Computed values

When the orthorhombic CsPbBr3(120) surface (#62) is calculated with r2SCAN+rVV10, the surface energy per unit area is 0.27 J/m2.

When the orthorhombic Zr4Ge3Si5(213) surface (#38) is calculated with DFT-r2SCAN, the surface energy per unit area is 1.45 J/m2.

We ran DFT-r2SCAN on the cubic Sc2Ti2O7(210) surface (#227) (remark: perhaps lowered by a distortion) and found that its surface energy per unit area is 1.18 J/m2.

We ran DFT-r2SCAN on the triclinic ZnPSe2S(101) surface (#2) and found that its surface energy per unit area is 0.11 J/m2.

When the (101) surface of W2NiRu (P4/mmm) (no spin) is calculated with DFT-r2SCAN, the surface energy per unit area is 3.26 J/m2.

When the tetragonal Sc2ZrN3(110) surface (#139) is calculated with DFT-r2SCAN, the surface energy per unit area is 1.50 J/m2.

When the cubic IrO3(110) surface (#204) (alternative termination) is calculated with DFT-r2SCAN, the surface energy per unit area is 0.70 J/m2.

When the monoclinic RbPb26Se26F(21-1) surface (#8) is calculated with DFT-r2SCAN, the surface energy per unit area is 0.32 J/m2.